DFT (r2SCAN) predicts that MnMo6Ti (R-3m) has an E_f of -0.02 eV/atom.

r2SCAN with spin-orbit coupling in second variation predicts that Fe4TaSi (P63mc) has an orbital contribution μL to the moment of the most magnetic atom in r²SCAN of 0.075 μ_B.

r2SCAN+U gives V2SrO5 (Cccm) a cell volume per atom of 15.5 Å3/atom.

r2SCAN+rVV10 gives BiCdNa (Pnma) a cell volume per atom of 28.1 Å3/atom.